1. NiRh2In3 (P-3m1, no. 164): r²SCAN unscreened free-carrier plasma energy ħω_p 4.59 eV, minimum unscreened plasma energy over polarizations 4.36 eV, lowest volume plasmon energy Ep 12.25 eV, plasmonic figure of merit −ε′/ε″ at 633 nm 0.13, solar-weighted absorptance of an optically thick sample 43 %, VLT (10 nm film) 38 %
2. RhGaAl4 (I4_1/amd, no. 141): r²SCAN unscreened free-carrier plasma energy ħω_p 5.63 eV, minimum unscreened plasma energy over polarizations 5.49 eV, lowest volume plasmon energy Ep 16.10 eV, plasmonic figure of merit −ε′/ε″ at 633 nm 0.01, solar-weighted absorptance of an optically thick sample 36 %, VLT (10 nm film) 33 %
3. La6InBi (P4/mmm, no. 123): r²SCAN unscreened free-carrier plasma energy ħω_p 3.45 eV, minimum unscreened plasma energy over polarizations 3.29 eV, lowest volume plasmon energy Ep 9.79 eV, plasmonic figure of merit −ε′/ε″ at 633 nm 0.63, solar-weighted absorptance of an optically thick sample 35 %, VLT (10 nm film) 28 %
4. MoPt9Cu2 (P4/mmm, no. 123): r²SCAN unscreened free-carrier plasma energy ħω_p 4.22 eV, minimum unscreened plasma energy over polarizations 3.23 eV, plasmonic figure of merit −ε′/ε″ at 633 nm 0.60, solar-weighted absorptance of an optically thick sample 28 %, VLT (10 nm film) 14 %, energy width ΔE of the hyperbolic window 0.00 eV
5. HfCo2RuB (P4/mmm, no. 123): r²SCAN unscreened free-carrier plasma energy ħω_p 2.66 eV, minimum unscreened plasma energy over polarizations 2.07 eV, lowest volume plasmon energy Ep 14.79 eV, solar-weighted absorptance of an optically thick sample 50 %, VLT (10 nm film) 18 %, energy width ΔE of the hyperbolic window 0.00 eV
6. Y2Ag6Al (P-3m1, no. 164): r²SCAN unscreened free-carrier plasma energy ħω_p 4.40 eV, minimum unscreened plasma energy over polarizations 4.02 eV, lowest volume plasmon energy Ep 9.77 eV, plasmonic figure of merit −ε′/ε″ at 633 nm 1.5, solar-weighted absorptance of an optically thick sample 26 %, VLT (10 nm film) 39 %
7. La2Ni4GeAs3 (P-4m2): r²SCAN unscreened free-carrier plasma energy ħω_p 3.71 eV, minimum unscreened plasma energy over polarizations 2.79 eV, lowest volume plasmon energy Ep 15.79 eV, solar-weighted absorptance of an optically thick sample 48 %, VLT (10 nm film) 32 %, energy width ΔE of the hyperbolic window 0.00 eV
8. Zr4GaC2Bi (P-6m2, no. 187): r²SCAN unscreened free-carrier plasma energy ħω_p 4.17 eV, minimum unscreened plasma energy over polarizations 1.98 eV, lowest volume plasmon energy Ep 17.02 eV, plasmonic figure of merit −ε′/ε″ at 633 nm 0.11, solar-weighted absorptance of an optically thick sample 43 %, VLT (10 nm film) 30 %
9. Y6Cu5Al (Cmmm, no. 65): r²SCAN unscreened free-carrier plasma energy ħω_p 3.36 eV, minimum unscreened plasma energy over polarizations 3.20 eV, lowest volume plasmon energy Ep 12.21 eV, plasmonic figure of merit −ε′/ε″ at 633 nm 0.17, solar-weighted absorptance of an optically thick sample 43 %, VLT (10 nm film) 40 %
10. Hf2AlSn (P2_1/m, no. 11): r²SCAN unscreened free-carrier plasma energy ħω_p 3.53 eV, minimum unscreened plasma energy over polarizations 2.86 eV, lowest volume plasmon energy Ep 16.61 eV, solar-weighted absorptance of an optically thick sample 49 %, VLT (10 nm film) 26 %, energy width ΔE of the hyperbolic window 0.00 eV
11. HfTi3Cu2 (P4mm, no. 99): r²SCAN unscreened free-carrier plasma energy ħω_p 3.20 eV, minimum unscreened plasma energy over polarizations 2.48 eV, lowest volume plasmon energy Ep 15.44 eV, solar-weighted absorptance of an optically thick sample 40 %, VLT (10 nm film) 16 %, energy width ΔE of the hyperbolic window 0.00 eV
12. Mg4Zn (I4/m, no. 87): r²SCAN unscreened free-carrier plasma energy ħω_p 7.88 eV, minimum unscreened plasma energy over polarizations 7.39 eV, lowest volume plasmon energy Ep 11.21 eV, plasmonic figure of merit −ε′/ε″ at 633 nm 3.3, solar-weighted absorptance of an optically thick sample 10 %, VLT (10 nm film) 21 %